Calculated properties

PBEsol gives Bi<sub>2</sub>Sb<sub>4</sub>O<sub>8</sub>Te (space group #2) (remark: without LO-TO splitting) an ω<sub>max</sub>(Γ) of 656 cm^-1. r2SCAN gives Sr<sub>2</sub>Ag (space group #58) (under 1 GPa pressure) an a of 7.296 Å, a unit-cell parameter b of 7.698 Å, a c-axis length of 4.436 Å, a calculated density of 3.774 g/cc, an average nearest-neighbor distance of 3.146 Å and a minimum distance from Ag to its nearest neighbors of 3.146 Å. PBEsol gives Nb<sub>3</sub>VC<sub>2</sub>Si<sub>2</sub> (space group #6) a computed E<sub>gap</sub> of 0.00 eV. HSE06 gives LaSc<sub>2</sub>Si<sub>3</sub> (space group #123) an average DOS within approximately ±0.2 eV of the Fermi level of 0.566 states/eV per atom. LDA predicts that CsYO<sub>2</sub> (space group #194) (remark: doubtful: it includes the strain energy of another functional's geometry) has an enthalpy of formation of -3.00 eV/atom. r2SCAN gives Li3P (space group Pm-3n) an a of 4.740 Å, a calculated density of 1.615 g/cc and an average nearest-neighbor distance of 2.440 Å. Experiment gives Li3P (Na3As type, P63/mmc) a density of 1.43 g/cm³ (298 K). rMS-RPBEl predicts that ordered MgSn<sub>0.5</sub>Ge<sub>0.5</sub>Se<sub>3</sub> (space group #146) has an enthalpy of formation of -0.52 eV/atom. PBEsol+SOC gives TaRhCo (space group #194) (-1.5% (0001) biaxial strain) a computed E<sub>gap</sub> of 0.00 eV. r2SCAN+D3(BJ) gives vanadium disulfide (space group #166) (+1.6% (0001) biaxial strain, out-of-plane dimension fixed) an average nearest-neighbor distance of 2.349 Å, a minimum distance from V to its nearest neighbors of 2.349 Å and a longest V–X distance (X = first-shell neighbor) of 2.349 Å. OFR2 gives Ag<sub>2</sub>Zn<sub>3</sub>Al<sub>3</sub> (space group #155) (remark: doubtful: it includes the strain energy of another functional's geometry) an enthalpy of formation of 0.00 eV/atom. PBEsol predicts that TaWN<sub>2</sub> (space group #36) (remark: without LO-TO splitting) has an ω<sub>max</sub>(Γ) of 601 cm^-1. r2SCAN gives Sr<sub>3</sub>Mg<sub>3</sub>N<sub>2</sub>Sb<sub>2</sub> (space group #69) a mean bond length at the Mg site for 2-fold coordination of 2.212 Å. PBEsol predicts that Pd<sub>2</sub>Cu<sub>3</sub>In (space group #189) has an average DOS within approximately ±0.2 eV of the Fermi level of 0.373 states/eV per atom, a G<sub>Hill</sub> of 46.07 GPa, a Hill-averaged Young's modulus of 124.3 GPa, a C<sub>11</sub> of 190.8 GPa, a C<sub>12</sub> of 116.4 GPa and a C<sub>13</sub> of 91.24 GPa. r2SCAN gives InGaAl4N6 (space group P3m1, No. 156) an a of 3.182 Å, a c-axis length of 15.57 Å, a calculated density of 4.579 g/cc and an average nearest-neighbor distance of 1.911 Å. PET-MAD-S 1.6 (machine-learned potential) gives ordered CsAuZnTe<sub>1.5</sub>Se<sub>0.5</sub> (space group #8) a bulk elastic modulus of 18 GPa. MACE-MPA-0 (machine-learned potential) predicts that Ta<sub>2</sub>Ti<sub>2</sub>Ru (space group #139) has an enthalpy of formation of -0.22 eV/atom.